First-principles data

## Sn(NMe2)4 adsorbed on bare C54-TiSi2(001), coverage 0.64 per nm², reacted: split into SnC2H6N (on Si and Ti), 2 × C2H6N (on Ti) and C2H6N (on Si), 3 Sn-N bonds opened
rev-vdW-DF2 results
remark: not checked against measurements; the thin slab distorts; the surface is metastable, as it has a lower form; other products may be lower
energy change on reactive adsorption of the gas-phase molecule (negative if exothermic): -4.88 eV

## reaction RuCp(CO)* → Ru(Cp)* + CO* on Ru(10-15)
RPBE//rev-vdW-DF2 results
intrinsic activation energy of the surface step, from the adsorbed reactant: 0.25 eV

## monoclinic ZrO2 [P21/c], Al on Zr's site, charge 0, spin 1/2, about C1 symmetry, nucleus: O with 3 Zr at 2.05 to 2.20 Å, 2.77 Å from the atom with the most spin
PBEsol on HSE06 geometries results
remark: a lower, rearranged state exists
¹⁷O Fermi contact term: -6.16 MHz
oxygen-17 anisotropic hyperfine constant b, defined by A∥ = a + 2b: -10.5 MHz
atomic spin population (Voronoi partitioning): 0.067 electrons

## subsurface interstitial O under the Co/Si-terminated CoSi(100) surface, 1.3 O atoms/nm², most stable site up to 2.15 Å deep
r2SCAN+rVV10 on rescaled rev-vdW-DF2 geometries results
remark: the same calculation in rev-vdW-DF2 missed its lab check on pure metals; the slab may have a lower magnetic state; the clean slab may be magnetic
O absorption energy relative to H$_{2}$O(g) − H$_{2}$(g) (negative if exothermic): 2.45 eV

## gas-phase dissociation GeMeCl2⁻ → GeMeCl⁻ + Cl
ωB97M-V//ωB97X-D3(BJ) results
remark: not checked against measurements
dissociation energy D_0: 4.52 eV

## clean Si(001)-(2×1) under +3.0% biaxial strain, reaction Sn (second layer) + Si (top layer) → Sn (top layer) + Si (second layer) (direct exchange between the top two layers; the two bonded atoms swap places directly, with no adatom or vacancy to help), 2.51 nm² cell
HSE06-D3(BJ)//r2SCAN+rVV10 results
remark: not checked against measurements
E$_{act}$: 1.48 eV
energy barrier of the reverse step: 1.86 eV

## one added water molecule (whole or as two hydroxyls) in amorphous In-Zn oxide (In:Zn = 5:1)
HISS results
remark: a learned potential made the glass; not checked against measurements, and a related check on crystals missed
standard deviation over sites beside voids of the energy as two hydroxyls less that as the whole molecule: 0.33 eV

## gaseous Si(CH2Ph)Cl2, name: (benzyl)dichlorosilicon
ωB97M-V//ωB97X-D3(BJ) results
remark: not checked against measurements
adiabatic ionization energy (rearranged cation): 6.62 eV

## rock salt-type AlN:Zn,Ti (12.5% Zn, 12.5% Ti, relative to all cations), stress-free, one quasi-random Al36Zn6Ti6N48 cell
r2SCAN+rVV10 results
effective coordination number around N: 5.9
mean bond length of nitrogen atoms: 2.044 angstrom

## (01$\bar{1}$2) face of α-AlF$_{3}$ after addition of one AlF$_{3}$ formula unit, ligand transfer F* + SiCl4 → Cl* + SiFCl3, which hands Cl to the added Al atom (originally bonded to 5 F; already with 2 Cl in place of as many F), 1.92 nm² cell
transition-state theory on ωB97M-V//r2SCAN+rVV10 results
remark: r2SCAN+rVV10 missed its lab check on barriers; a higher saddle may lie on the way; the barrier may be largely the molecule's release from another site; the products lie above the transition state
log10 of the pseudo-first-order rate constant in s⁻¹ per free site, from the gas at 1 Torr and 150 °C: -0.4
log10 of the pseudo-first-order rate constant in s⁻¹ per free site, from the gas at 1 Torr and 250 °C: -0.1
log10 of the pseudo-first-order rate constant in s⁻¹ per free site, from the gas at 1 Torr and 350 °C: 0.1
log10 of the first-order rate constant in s⁻¹ for reaction of the adsorbed reactant at 150 °C: 3.7
log10 of the first-order rate constant in s⁻¹ for reaction of the adsorbed reactant at 250 °C: 5.4
log10 of the first-order rate constant in s⁻¹ for reaction of the adsorbed reactant at 350 °C: 6.5

## amorphous SiO$_{2}$ with a surface OH concentration of 4.1 × 10¹⁴ cm⁻², etch step (*O)SiF3 + PF5(g) → *OPF4 + SiF4(g) (PF5 breaking the last Si-O back bond; once the site has reacted with 2 HF), at the Si that starts bonded to F at 1.56, F at 1.57, F at 1.57 and O at 1.60 Å, whose 1.60 Å bond breaks, 1.45 nm² cell
HSE06-D3(BJ)//r2SCAN+rVV10 with a ωB97M-V cluster correction results
remark: not checked against measurements; one patch of a glass that a learned potential made; one site of one small amorphous model; the surface is metastable, as it has a lower form
adsorption energy of the pre-reaction complex (negative if exothermic): -0.35 eV
ΔE$_{rxn}$ with reactants and products at infinite separation: 0.07 eV
energy of reaction from infinitely separated reactants to surface-bound products prior to desorption: -0.17 eV

## m-HfO$_{2}$, $\mathrm{Ti_{i}}$ defect, net spin 1 μB at charge +3 and 0 μB at charge +2
r²SCAN results
remark: the spin is unsure; such barriers missed their lab check, and real ones can be far lower
classical electron capture barrier at charge +3 from the configuration coordinate diagram: 0.62 eV
electron capture barrier from Marcus theory (initial charge state +3): 0.48 eV

## Si–Si bond oxidation in Si(SiH$_{3}$)$_{2}$(OH)-SiH$_{3}$ (Si cluster model) by aqueous ClO⁻, 3 further explicit waters, etchant at 1 mol/L, multistep oxidation
r2SCAN-D4/SMD//B3LYP-D4 results
remark: this method missed its lab check
Gibbs free energy of the reactant complex relative to the separated reactants at 25 °C: 11.8 kJ/mol
Gibbs free energy of the first transition state (Si-O bond formation) relative to the separated reactants at 25 °C: 35.6 kJ/mol
free energy of the intermediate before bond cleavage with respect to the isolated reactants at 25 °C: 21.4 kJ/mol
Gibbs energy of the second transition state relative to the separated reactants (Si-O forms, Si-Si breaks and O-Cl breaks, 25 °C): 14.8 kJ/mol
ΔG of the product complex vs. separated reactants (25 °C): -467.7 kJ/mol

## antiparallel bilayer of CdI2-type PbCl2 on InSe midway between AbbA BaC and AbbA CbA stacking, sites lettered from the bottom, anions in capitals, strained to a common lattice
rev-vdW-DF2 results
remark: not checked against measurements
ΔV (top vacuum − bottom vacuum): 56.0 mV

## H-occupied O vacancy in amorphous In-Zn oxide with In:Zn = 2:1
HSE06 results
remark: a learned potential made the glass; not checked against measurements
standard deviation over sites of the reaction energy per H for filling the vacancy from H$_{2}$ gas, charge state 0 empty and +1 filled, Fermi level at the CBM: 0.47 eV
standard deviation over sites of the reaction energy per H for filling the vacancy from H$_{2}$ gas, charge state +2 empty and +1 filled, Fermi level at the CBM: 0.50 eV

## a-InGaZnO (In:Ga:Zn = 3:1:1), O atom (bonded to 3 In and 1 Zn; 3.24 Å from the defect) at an O vacancy holding one H (charge +1; as H on metal; the missing O was bonded to 1 In and 3 Zn; nearest metals Zn at 2.0 Å, Zn at 2.1 Å, Zn at 2.4 Å, In at 2.5 Å and In at 3.0 Å)
HSE06 on r2SCAN geometries results
remark: such values missed their lab check; a learned potential made the glass
¹⁷O NMR quadrupolar coupling parameter C_Q: -2.23 MHz

## H-covered Si(001)-2×1, reaction C (second layer) + Si (top layer) → C (top layer) + Si (second layer) (direct exchange between the top two layers; the two bonded atoms swap places directly, with no adatom or vacancy to help), 2.36 nm² cell
HSE06-D3(BJ)//r2SCAN+rVV10 results
remark: not checked against measurements; a spin crossing wasn't calculated; a structure isn't fully relaxed; its electronic state is in doubt
E$_{act}$: 2.94 eV
energy barrier of the reverse step: 3.44 eV

## PH$_{3}$ adsorbate on IrSi(011) with Si termination, indexed with axes b < a < c
rev-vdW-DF2 results
shortest interfacial P–Ir bond, adsorbate P to surface Ir: 2.26 angstrom
maximum P–H bond distance in the adsorbate: 1.43 angstrom

## monoclinic (P21/c) Hf0.5Zr0.5O2 with La on 3.12% of the cation sites and Ta on 3.12% of the cation sites, stress-free, one quasi-random Hf15Zr15LaTaO64 cell
LDA results
remark: not checked against measurements
energy relative to the polar o-phase (Pca2_1): -35.0 meV per formula unit

## amorphous Si3N4 with 4.3 NH2 and 4.3 NH per nm² versus amorphous SiO2 with 4.1 OH per nm², initial uptake of tricarbonyl(trimethylenemethane)ruthenium after the inhibitor trimethoxy(propyl)silane (100 Pa; a full layer wherever it stays), precursor at 10 Pa
transition-state theory on optB88-vdW//r2SCAN+rVV10 (no better than guessing on published processes) results
remark: r2SCAN+rVV10 missed its lab check on sticking probabilities; first steps on ideal surfaces, not a film's selectivity; one patch of a glass that a learned potential made; the limits are for a further step that takes 1 s or no time; the reference surface relaxed to a lower form; the slab has a lower form; this approach missed its lab check on selectivity
lower bound on log10 of the Si$_{3}$N$_{4}$:SiO$_{2}$ uptake-rate ratio at 150 °C: -7.1
lower bound on log10 of the Si$_{3}$N$_{4}$:SiO$_{2}$ uptake-rate ratio at 250 °C: 4.3
lower bound on log10 of the Si$_{3}$N$_{4}$:SiO$_{2}$ uptake-rate ratio at 350 °C: 3.9
upper limit of the common logarithm of the ratio of the uptake rate on Si$_{3}$N$_{4}$ to that on SiO$_{2}$ at 150 °C: -2.3
upper limit of the common logarithm of the ratio of the uptake rate on Si$_{3}$N$_{4}$ to that on SiO$_{2}$ at 250 °C: 9.7
upper limit of the common logarithm of the ratio of the uptake rate on Si$_{3}$N$_{4}$ to that on SiO$_{2}$ at 350 °C: 8.3

## Cu native-oxide surrogate, Cu$_{2}$O(100) with 5.6 bridging OH per square nanometer, reaction [C6H6N]* + MoCl5 → Cl* + [C6H6N]MoCl4 at a full inhibitor layer of aniline (bound by aniline + OH* → C6H6N* + H2O; 4.2 per nm²), 1.43 nm² cell, gas at 10 Pa
transition-state theory on optB88-vdW//r2SCAN+rVV10 results
remark: not checked against measurements; a surface atom is drawn up, over an unknown barrier; from a constrained structure, not a true saddle; in the adsorbed product the ligand only bridges to the surface; its electronic state is in doubt; other bonds change too; with estimated vibrations
log10 of the rate constant of the reverse reaction in s⁻¹ at 400 °C: 6.2

## half-Heusler MgNiSb [F$\bar{4}$3m]
r²SCAN results
a-axis length: 6.033 angstrom
measured: a = 6.048 Å (cubic fluorite-like)

## gas-phase reaction RhCp(CO)(PEt3) → RhCp(PEt3) + CO
a collision-limit estimate on PBE0-D3(BJ) results
remark: not checked against measurements; a ground state's spin is unsure
upper-bound log10 k(p→∞) at 200 °C, with k in s⁻¹: -10.8
upper-bound log10 k(p→∞) at 300 °C, with k in s⁻¹: -5.8
upper-bound log10 k(p→∞) at 400 °C, with k in s⁻¹: -2.2

## decomposition of surface-bound MoO$_{2}$Cl$_{2}$ to surface-bound MoOCl$_{2}$ and O on Mo(110) already carrying 6.2 O adatoms per nm², 1.12 nm² cell
harmonic transition-state theory on RPBE//rev-vdW-DF2 results
remark: the layer rearranges into a higher form than its reference, and a lower one may exist; an adsorbed state may be short-lived; it may split as it lands
log₁₀ of the forward rate constant k$_{f}$ (s⁻¹) at 200 °C: 7.3
log₁₀ of the forward rate constant k$_{f}$ (s⁻¹) at 300 °C: 8.4
log₁₀ of the forward rate constant k$_{f}$ (s⁻¹) at 400 °C: 9.1

## Ba-doped anatase TiO$_{2}$ with 1 Ba on the Ti sublattice and 2 H at interstitial sites per 8 f.u., lowest arrangement found, stress-free, space group Cm, the ideal anatase cell's axes a ≤ b, single domain at 0 K and fixed strain
r2SCAN+rVV10 with PBEsol's Born charges and ε∞ results
remark: this method missed its lab check
isotropic average of the static dielectric tensor: 37.1
ε$_{a}$(0): 47.3
b-axis static k value: 39.6
total (ionic + electronic) dielectric constant in the c direction: 24.3

## TaN [P$\bar{6}$m2], free-standing [10$\bar{1}$0] NW (diameter 1.23 nm), 56 atoms per repeat, as Ta28N28
RPBE on rescaled r2SCAN geometries results
largest local magnetic moment on any atom: 0.23 μB
algebraically smallest magnetic moment on any atom (largest moment defined as positive): -0.07 μB
sum of local magnetic moments per 56-atom cell: 1.90 μB

## titanium incorporated at one Si lattice site 1.4 Å beneath the NiSi$_{2}$(111) surface (Si-terminated)
r2SCAN+rVV10 on rescaled rev-vdW-DF2 geometries results
remark: the same calculation in rev-vdW-DF2 missed its lab check on pure metals
E$_{f}$(Ti_Si) with respect to solid Ti and Si: -0.08 eV
segregation energy relative to the equivalent site 4.6 Å below the surface (negative if this site is favored): 0.39 eV

## isolated neutral K–Nb atom pair, lowest electronic state found, relative to the separate atoms
scalar-relativistic CCSD(T) results
remark: not checked against measurements
V(r = 1.4 Å): 26.87 eV
V(r = 1.5 Å): 18.20 eV
V(r = 1.6 Å): 12.24 eV
V(r = 1.8 Å): 5.409 eV

## amorphous InGaZnO4 (cooled at 270 K/ps), Ga atom (bonded to 5 O; 3.39 Å from the defect) at interstitial H (charge -1; as H on metal; nearest metals Ga at 1.6 Å, Zn at 2.3 Å, Zn at 2.5 Å, In at 3.1 Å and Ga at 3.1 Å)
HSE06 on r2SCAN geometries results
remark: such values missed their lab check; a learned potential made the glass; usually not the lowest form at this charge
C_Q (e²qQ/h) of ⁷¹Ga: -17.6 MHz

## a-InGaZnO (In:Ga:Zn = 5:1:3), Zn atom (bonded to 4 O; 3.89 Å from the defect) at an O vacancy (charge +2; the missing O was bonded to 2 In and 1 Zn; nearest metals Zn at 2.0 Å, In at 2.4 Å, In at 2.5 Å, In at 3.4 Å and In at 3.5 Å)
r²SCAN results
remark: not checked against measurements; a learned potential made the glass; without the cell's charged background, about 0.2 eV higher per unit of positive charge; with the core hole its sign may differ
ΔE$_{B}$(Zn 1s, initial state) with respect to the pristine-film Zn average: -0.16 eV
initial-state ΔBE(Zn 1s) vs. the same atom without the defect: 0.09 eV

## zinc- and zirconium-codoped wurtzite GaN, with 16.7% and 16.7% of cation sites occupied, respectively, (0001) film at +2% biaxial strain, one quasi-random Ga32Zn8Zr8N48 cell, single domain
r2SCAN+rVV10 results
clamped-ion piezoelectric stress constant e33: -0.82 C m⁻²
ionic contribution to the piezoelectric coefficient e33: 3.08 C m⁻²
clamped-ion elastic modulus C33: 373 GPa

## tetragonal (P42/nmc) HfO2 with Si on 6.25% of the cation sites, clamped to the polar phase's (001) plane at -3% biaxial strain, in its own lowest orientation, one quasi-random Hf30Si2O64 cell
r2SCAN+rVV10 results
remark: the tetragonal cell is distorted, and is tetragonal only on average
effective coordination number around Si: 4.0
mean bond length of silicon atoms: 1.658 angstrom
effective coordination number around Hf: 6.4
mean bond length of hafnium atoms: 2.106 angstrom
effective coordination number around O: 3.0
mean bond length of oxygen atoms: 2.051 angstrom